Simulation summary

compound & space group & case & functional & remark & calculated band-gap energy [eV] & lab value \\
\hline
Rb2ZnGeTe4 & I-42m, tetragonal & - & HSE06+D3 & - & 1.12 & - \\
KNa2Sb & Fm-3m & - & HSE06 & - & 1.41 & band gap 1.0 eV (cubic, AlCu2Mn type, p-type) \\
X2-Sc2SiO5 & C2/c & - & DD-RSH-CAM & - & 8.33 & - \\
BaCd15Be8O24 & P1, triclinic & - & r2SCANh & - & 2.12 & - \\
AgTaO3 & R-3c, rhombohedral & - & HSE06 & - & 3.41 & - \\
Ti3SnO8 & Cmmm & - & r²SCAN & - & 2.17 & - \\
CuCd2GaTe4 & I-42m, tetragonal & - & HSE06+D3 & - & 1.51 & - \\
Ti3Co4Cu & R-3m, rhombohedral & - & r²SCAN & - & 0.00 & - \\
Ni20Si12N & P-31m, trigonal & non-spin-polarized & r²SCAN & - & 0.00 & - \\
Cu7AuP16 & P1, triclinic & - & DD-r2SCANH with spin-orbit coupling & - & 1.23 & - \\
Ga8SiO14 & Pmc21, orthorhombic & - & HSE06 & - & 4.06 & - \\
UBr3F & C2/m & - & r2SCAN+D4 & - & 1.11 & - \\
y-Y2Si2O7 & - & - & HSE06 & - & 7.09 & - \\
Sr3Ga2As4 & C2/c & - & r2SCAN+rVV10 & - & 1.06 & - \\
Ba3Zn5In2O11 & F-43m, cubic & - & HSE06 & - & 3.40 & - \\
InAsTe3 & P21/c, monoclinic & - & HSE06 & - & 1.27 & - \\
VSbO5 & C2/c, monoclinic & - & r2SCANh & - & 3.32 & - \\
MgBeSi2P4 & I-4 & - & an optimally tuned hybrid & - & 2.13 & - \\
Ag2CdSiSeS3 & Cm, monoclinic & - & HSE06 & - & 1.84 & - \\
olivine Er2ZnS4 & - & - & HSE06 & 4f levels left out & 3.32 & - \\
CaY5 & Cm, monoclinic & - & LDA & - & 0.00 & - \\
GaAlTeO6 & P42nm, tetragonal & - & r2SCAN+rVV10 & - & 2.59 & - \\
Tb3Ni6Al2 & Im-3m, cubic & - & r²SCAN & 4f levels left out & 0.00 & - \\
Cu2CdIn2Se5 & Cm, monoclinic & - & HSE06 & - & 0.60 & - \\